Simulation summary

When a neutral Ta-on-Cr antisite in Ta4MoCr (space group P4/mmm) (24-atom cell) is calculated with r²SCAN, the N(E) within ~0.4 eV of EF is 0.992 states/eV per atom.